DFT results

NbW2Ge2Si4(110) slab in #107, 6.9 Å film; PBEsol; work function 4.3 eV
Sc2Ir3Zn(11-20) slab in #164, 13.3 Å film; EV93; work function 3.8 eV